Calculated properties

DD-RSH-CAM run on Al₈SbAs₇ [No. 216], point defect Hf_Al, ordered-alloy host, Wyckoff position 16e, coordinated by 4 As atoms (mean bond length 2.48 Å) finished: distance from the Hf atom to its nearest neighbour, As (charge +1) = 2.60 Å, displacement of the Hf atom from the lattice site (charge +1) = 0.05 Å, distance from the Hf atom to its nearest neighbour, As (charge 0) = 2.61 Å, displacement of the Hf atom from the lattice site (charge 0) = 0.04 Å